formula; space group; case; method; remark; result
ordered InAs0.5Sb0.5; I-42d, tetragonal; P substituting for As (P_As), 1 of 8 replaced; GGA-PBEsol; -; computed gap between the highest occupied and lowest unoccupied levels 0.000 eV
rhombohedral BaBiO3; R-3, rhombohedral; Au substituting for Bi (Au_Bi) (site 2 of 2), 1 of 6 replaced; HISS; -; computed gap between the highest occupied and lowest unoccupied levels 1.456 eV
C40 CrSi2; P6222, hexagonal; Cu substituting for Si (Cu_Si), 1 of 18 replaced; rev-vdW-DF2; doubtful: the moment doesn't fit the electron count, so bands are partly filled on this k-mesh; computed gap between the highest occupied and lowest unoccupied levels 0.000 eV
Cd2B2O5; P-1, triclinic; Cu substituting for Cd (Cu_Cd) (site 2 of 2), 1 of 8 replaced; GGA-PBEsol; -; computed gap between the highest occupied and lowest unoccupied levels 0.772 eV
alpha-CaF2; -; Co substituting for Ca (Co_Ca), 1 of 8 replaced; r²SCAN; -; computed gap between the highest occupied and lowest unoccupied levels 2.954 eV
wurtzite InAs; P63mc; Pd substituting for In, 12.5% Pd; HSE; -; computed gap between the highest occupied and lowest unoccupied levels 0.000 eV
V2Ti2O7; C2/m, monoclinic; Nb substituting for Ti (Nb_Ti), 1 of 6 replaced; r2SCAN0; doubtful: the k-mesh, or the interpolation on it, may be too coarse; computed gap between the highest occupied and lowest unoccupied levels 0.797 eV
ordered In0.625Ga0.375P0.375As0.625; Pmm2, orthorhombic; -; GGA-PBEsol; -; computed gap between the highest occupied and lowest unoccupied levels 0.053 eV
SrCu3O4; Cmmm, orthorhombic; neutral Sr vacancy (V_Sr), 32-atom supercell; GGA-PBEsol; doubtful: the moment doesn't fit the electron count, so bands are partly filled on this k-mesh; computed gap between the highest occupied and lowest unoccupied levels 0.000 eV
YInAl2N4; I-4, tetragonal; neutral In vacancy (V_In), 40-atom supercell; sX-LDA; -; "computed gap between the highest occupied and lowest unoccupied levels 0.476 eV; total spin magnetic moment of the cell 3 μ_B; largest atomic spin magnetic moment 0.551 μ_B"
ZrSeTe; -; neutral Te vacancy (V_Te) in a sheet, 48-atom supercell; GGA-PBEsol; -; computed gap between the highest occupied and lowest unoccupied levels 0.000 eV
ordered Cd0.5Hg0.5Se0.5Te0.5; Cm, monoclinic; Ag substituting for Cd (Ag_Cd) (site 3 of 3), 16.7% Ag doping; r²SCAN; -; computed gap between the highest occupied and lowest unoccupied levels 0.000 eV
Ga7NiSb8; P-4m2, tetragonal; two widely spaced dopants; GGA-PBEsol; -; computed gap between the highest occupied and lowest unoccupied levels 0.000 eV
ordered W0.5Mo0.5S1.25Te0.75; P3m1, trigonal; neutral Te vacancy (V_Te) (site 2 of 3), 48-atom supercell; r2SCAN+rVV10; -; computed gap between the highest occupied and lowest unoccupied levels 0.000 eV
NaCdAs; Pnma, orthorhombic; Sn substituting for As (Sn_As), 25% Sn doping; HSE; -; computed gap between the highest occupied and lowest unoccupied levels 0.000 eV
Cd6S2Se3Te; Cm, monoclinic; -; vdW-DF3-opt2; -; computed gap between the highest occupied and lowest unoccupied levels 0.150 eV